Computed values

Formula & Symmetry & System & Functional & Remark & Quadrupole coupling eQVzz/h of ¹⁷O [MHz] & Net spin on the atom (in its Voronoi cell) [electrons] \\
\hline
monoclinic HfO₂ & - & Ti–N complex (Ti(Hf)–Nᵢ), charge +2, spin 1/2, about C1 symmetry, nucleus: O with 4 Hf at 2.08 to 2.26 Å, 2.46 Å from the atom with the most spin & r2SCAN on HSE06 geometries & - & -1.12 & 0.016 \\
α-Al2O3 & R-3c & Ca on Al's site next to a vacancy of O, charge 0, spin 1/2, about C1 symmetry, nucleus: O with 4 Al at 1.85 to 1.98 Å, 1.96 Å from the atom with the most spin & r2SCAN on HSE06 geometries & - & 2.55 & 0.049 \\
MgO & - & B–F complex (B(Mg)–F(O)), charge +1, spin 1/2, about Cs symmetry, nucleus: O with 1 B at 1.51 Å and 5 Mg at 2.09 to 2.46 Å, 1.51 Å from the atom with the most spin & r2SCAN on HSE06 geometries & - & -4.32 & 0.035 \\
monoclinic ZrO₂ & - & Nb–Sr complex (Nb(Zr)–Sr(Zr)), charge 0, spin 1/2, about C1 symmetry, nucleus: O with 2 Zr at 2.04 to 2.10 Å, 1 O at 2.09 Å and 1 Sr at 2.38 Å, with the most spin & r2SCAN on HSE06 geometries & this charge is never the stable one & -7.97 & 0.512 \\
HfZrO4 & Pc & Sr on Hf's site next to W on Hf's site, polar orthorhombic phase, Hf and Zr in alternate (001) planes, charge +1, spin 1/2, about C1 symmetry, nucleus: O with 2 Hf at 2.02 to 2.15 Å and 1 Zr at 2.16 Å, 4.56 Å from the atom with the most spin & r2SCAN on HSE06 geometries & this charge is never the stable one & 1.34 & 0.026 \\